First-principles data

According to DFT (r2SCAN), O interstitial at the 90° Shockley partial dislocation in Si (No. 227) (Burgers vector 1/6⟨112⟩, line along ⟨110⟩, glide plane (111), core structure: glide set, with the double-period reconstruction, one defect per 15.4 Å of line) has a shortest interatomic distance to O at the core in charge state 0 of 1.64 Å, a Löwdin charge on O at the dislocation core in charge state 0 of -0.79 e, a core-centre distance of the minimum-energy site, charge 0 of 3.0 Å and an excess Voronoi volume, in the undecorated dislocation core, of the lowest-energy site for defect charge 0 of 4.5 %.

At the DFT (r2SCAN) level, O on As's site at the Ga core of the 30° Shockley partial in GaAs (F-43m) (Burgers vector 1/6⟨112⟩, line along ⟨110⟩, glide plane (111), core structure: glide set, with its core atoms paired along the line, one defect per 16.0 Å of line) shows a shortest interatomic distance to O at the core in charge state +1 of 1.94 Å, a Löwdin charge on O at the dislocation core in charge state +1 of -0.68 e, a core-centre distance of the minimum-energy site, charge +1 of 3.0 Å and an excess Voronoi volume, in the undecorated dislocation core, of the lowest-energy site for defect charge +1 of 0.1 %.

According to DFT (r2SCAN), O substituting for C at the (110) antiphase boundary in SiC (No. 216) (after a lateral shift from the ideal structure, charge state 0) has a distance between oxygen and its closest atom, for O on the site nearest the fault plane of 1.737 Å, a shortest interatomic distance to O at a site far from the fault of 1.884 Å and a V_rel (far from the fault) of 0.1 Å3.